Computed values

formula	space group	case	functional	remark	result
clean Al(111)	-	ordered monolayer of the amine C8H19N (R-NH2 → RNH2*, R = octyl), Γ = 4.15 molecules nm⁻², 2/cell	optB88-vdW on rev-vdW-DF2 geometries	not checked against measurements; a thicker slab binds a little more weakly	monolayer formation energy per molecule from the uncoated substrate and the vapor (negative values favorable) -1.52 eV
unpassivated GaP(110) surface	-	etch step SOCl2(g) → Cl (on 1 Ga) + SOCl (on 1 P) (SOCl2 breaking its S-Cl bond), 1.25 nm² slab cell	r2SCAN+rVV10	-	Cl-S separation at the saddle point (bond broken in the reaction) 2.40 Å; lower limit of the imaginary vibrational frequency at the transition state 66 1/cm
SiO2(101) (α-cristobalite) with a surface F density of 4.9 nm⁻²	-	one impact of a neutral 25 eV Ar atom, normally incident, aimed 0.67 Å from F at height 0.9 Å and 1.21 Å from Si at depth 0.6 Å, substrate temperature 0 K, depths relative to the highest substrate atom, negative above it	r2SCAN molecular dynamics	one trajectory, not a mean	instantaneous slab kinetic energy (t = 54.7 fs) 9.90 eV; instantaneous slab kinetic energy (t = 102.6 fs) 8.79 eV; instantaneous slab kinetic energy (t = 122.7 fs) 8.82 eV; instantaneous slab kinetic energy (t = 141.4 fs) 8.37 eV; instantaneous slab kinetic energy (t = 177.4 fs) 8.72 eV; instantaneous slab kinetic energy (t = 219.4 fs) 7.18 eV
N substituting for O, with F added, near the a-Al2O3/a-InGaZnO4 interface	-	d_int = 6.5 Å (in a-InGaZnO4, from interface #1)	HISS	one site in one model; a metastable level in HSE06; the glass itself may hold the carrier; includes a wider rearrangement of the stack; its depth differs with its charge; the same calculation in HSE06 missed its lab check	+1/0 trap level above the valence band edge of amorphous InGaZnO4 3.38 eV
amorphous indium gallium zinc oxide with an atomic ratio of In:Ga:Zn = 1:3:2	-	O atom (bonded to 2 Ga and 1 Zn; 3.29 Å from the defect) at interstitial H (charge -1; as H on metal; nearest metals Zn at 1.7 Å, Zn at 1.7 Å, Ga at 2.6 Å, Ga at 3.0 Å and Zn at 3.6 Å)	HSE06 on r2SCAN geometries	such values missed their lab check; a learned potential made the glass; usually not the lowest form at this charge	nuclear quadrupole coupling constant C_Q of ¹⁷O 4.29 MHz
zircon-type hafnium orthosilicate	-	antisite Si on the Hf sublattice neighboring a Hf vacancy, charge -1, spin 1/2, about C1 symmetry, nucleus: Si with 4 O at 1.61 to 1.70 Å, 1.7 Å from the atom with the most spin	HSE	the isotropic part lacks core polarization	²⁹Si A-tensor principal component of least magnitude 30.6 MHz; intermediate-magnitude principal value of the ²⁹Si hyperfine tensor 33.3 MHz; ²⁹Si HF tensor principal value Aii (largest in magnitude) 34.2 MHz
magnesium aluminum oxide spinel	-	Au in an interstitial position	r²SCAN	-	minimum Au–O interatomic distance in charge state +5 1.98 Å; minimum Au–O interatomic distance in charge state +3 1.86 Å; minimum Au–O interatomic distance in charge state +2 1.86 Å; minimum Au–O interatomic distance in charge state +1 1.88 Å; minimum Au–O interatomic distance in charge state -1 2.25 Å
perovskite BaZrO3 with 1 Ce for Zr in 8 formula units	-	stress-free, space group R-3	DD-PBE0 on r2SCAN+rVV10 geometries	not checked against measurements	computed band-gap energy 4.71 eV
Cl adatom on the Si-terminated (011) facet of IrSi, with lattice parameters b < a < c and 5.1 OH per nm² preadsorbed	-	slab cell with a surface area of 1.57 nm²	RPBE//rev-vdW-DF2	the same calculation in rev-vdW-DF2 missed its lab check on clean surfaces	E_ads (negative if bound) -2.15 eV; ΔΔE_ads vs. clean surface (positive = weaker binding) 1.15 eV
In in place of one Ni atom 1.4 Å below the Al-terminated NiAl(100) surface	-	In relaxes off the site	RPBE on rescaled rev-vdW-DF2 geometries	the same calculation in rev-vdW-DF2 missed its lab check on pure metals; metastable, as the impurity lies over 1 eV lower away from the site	solute segregation energy (zero at the corresponding site 4.3 Å deep, negative where this site is more stable) -0.85 eV
fluorinated monoclinic HfO2(-111) with a surface F density of 18.3 × 10¹⁴ cm⁻²	-	Al atom (bonded to 2 C and Cl, and to F of the surface) of intact adsorbed AlMe2Cl, coverage 0.76 × 10¹⁴ cm⁻²	HSE06 ΔSCF on r2SCAN+rVV10 geometries	not checked against measurements; the surface is metastable, as it has a lower form; a bond of the surface opens	Al 2p3/2 binding energy shift relative to Al bonded to 2 C and Cl in gas-phase AlMe2Cl -0.72 eV
wurtzite gallium(III) nitride	P63mc, no. 186	substitutional Ca on the Ga site neighboring Be in an interstitial position, lowest-energy configuration for each charge state	HSE	not checked against measurements	V_rel (q = +1, EF = VBM) 16.7 Å^3; V_rel (q = +1, EF = CBM) 22.8 Å^3; gradient of formation energy against tensile biaxial strain, (001) plane, charge +1, p-type limit (EF at VBM) -339 meV/%; dE_f/dε for uniaxial stress ∥ [100] (ε > 0 in tension, q = +1, EF = E_VBM, min. over orientations) -134 meV/%; maximum strain derivative of the defect formation energy over orientations, uniaxial tension along [100], charge state +1, Fermi level at the VBM -77 meV/%